Sr<sub>2</sub>CaTaO<sub>6</sub> in P2<sub>1</sub>/c was studied in DFT (r2SCAN), where its elastic stiffness constant C<sub>46</sub> equals -5.8 GPa.